Calculated properties

Formula & Space group & Theory & Au 5d PDOS at E$_{F}$ (states/eV/Au atom) & Zn 3d PDOS at E$_{F}$ (states/eV/Zn atom) \\
\hline
Mg2AuZn & P4/mmm & DFT-r2SCAN & 0.041 & 0.004 \\